Computed values

Crystal	Symmetry	Functional	Elastic tensor component C33 [GPa]	Elastic tensor component C44 [GPa]	Polycrystalline Poisson's ratio ν (Hill average)	Longitudinal sound velocity vl (polycrystalline) [km s⁻¹]	Transverse acoustic velocity vT in polycrystalline form [km s⁻¹]	Elastic Debye temperature θD [K]
ZrHfSbP	R3m, No. 160	PBEsol	212.0	117.2	0.252	5.135	2.957	358.2
BiAgPb	P6_3mc, No. 186	HISS	50.19	22.86	0.350	2.564	1.231	135.7
Lu3C2	P-3m1, No. 164	PBEsol	80.50	14.56	0.258	3.316	1.894	238.1
Ta2HfN	P4/nmm, No. 129	PBEsol	371.4	89.51	0.332	4.704	2.360	320.8